Ga4GeSb2Se (I-42m) (temperature: 300, carriers: holes, doping: 19) was studied in r²SCAN, where its ratio of the maximum p-type power factor along the best axis to the worst-axis power factor at the same carrier concentration (AMSET, 300 K) equals 1.1, its ZT_max (p-type, T = 300 K, κph assumed) equals 0.38, its valence-band deformation potential equals 1.9 eV and its optical dielectric constant (AMSET input) equals 14.4. Within r²SCAN, SrPo (Fm-3m) (temperature: 300, carriers: holes, doping: 19) is found to have a ratio of the maximum p-type power factor along the best axis to the worst-axis power factor at the same carrier concentration (AMSET, 300 K) of 1.0, a ZT_max (p-type, T = 300 K, κph assumed) of 0.34, a valence-band deformation potential of 1.0 eV, an optical dielectric constant (AMSET input) of 6.1, a total (electronic + ionic) dielectric constant passed to AMSET of 11.3 and an effective PO phonon energy ħω_PO of 17 meV. Within r²SCAN, ilmenite-type LiNbO3 (R-3) (temperature: 300, carriers: holes, doping: 19) is found to have a ratio of the maximum p-type power factor along the best axis to the worst-axis power factor at the same carrier concentration (AMSET, 300 K) of 2.4, a ZT_max (p-type, T = 300 K, κph assumed) of 0.94, a valence-band deformation potential of 1.7 eV, an optical dielectric constant (AMSET input) of 4.2, a total (electronic + ionic) dielectric constant passed to AMSET of 21.6 and an effective PO phonon energy ħω_PO of 72 meV. Within r²SCAN, beta-GaS (P63/mmc) (temperature: 300, carriers: holes, doping: 19) is found to have a ratio of the maximum p-type power factor along the best axis to the worst-axis power factor at the same carrier concentration (AMSET, 300 K) of 5.7, a ZT_max (p-type, T = 300 K, κph assumed) of 0.24, a valence-band deformation potential of 3.4 eV and an optical dielectric constant (AMSET input) of 5.9. Within r²SCAN, Zn₄OSe₃ (P4̄3m, cubic) (temperature: 300, carriers: holes, doping: 19) is found to have a ratio of the maximum p-type power factor along the best axis to the worst-axis power factor at the same carrier concentration (AMSET, 300 K) of 1.0, a ZT_max (p-type, T = 300 K, κph assumed) of 0.55, a valence-band deformation potential of 2.2 eV, an optical dielectric constant (AMSET input) of 6.6 and a total (electronic + ionic) dielectric constant passed to AMSET of 11.1. GaZnAgS₃ (Cm, monoclinic) was studied in AMSET without the carriers' screening of phonons (r2SCAN's bands fitted to HSE06's, with spin-orbit coupling), where its ratio of the maximum p-type power factor along the best axis to the worst-axis power factor at the same carrier concentration (AMSET, 300 K) equals 39.0, its p-type PF_max (AMSET, best axis, 300 K) equals 14.6 μW/(cm K²), its σ (p = 10¹⁹ cm⁻³, 300 K, AMSET) equals 18 S/cm and its AMSET carrier mobility at a p-type doping level of 10¹⁹ cm⁻³ and T = 300 K equals 11 cm2/V·s. karrooite (Ti₂MgO₅) (Cmcm, orthorhombic) (temperature: 300, carriers: holes, doping: 19) was studied in r2SCAN+U, where its ratio of the maximum p-type power factor along the best axis to the worst-axis power factor at the same carrier concentration (AMSET, 300 K) equals 2.7, its ZT_max (p-type, T = 300 K, κph assumed) equals 0.38, its valence-band deformation potential equals 2.4 eV, its optical dielectric constant (AMSET input) equals 4.6 and its total (electronic + ionic) dielectric constant passed to AMSET equals 21.2. Within r²SCAN, BeZnSe₂ (I4̄2d, tetragonal) (temperature: 300, carriers: holes, doping: 19) is found to have a ratio of the maximum p-type power factor along the best axis to the worst-axis power factor at the same carrier concentration (AMSET, 300 K) of 1.1, a ZT_max (p-type, T = 300 K, κph assumed) of 0.32, a valence-band deformation potential of 1.6 eV, an optical dielectric constant (AMSET input) of 6.0 and a total (electronic + ionic) dielectric constant passed to AMSET of 8.6.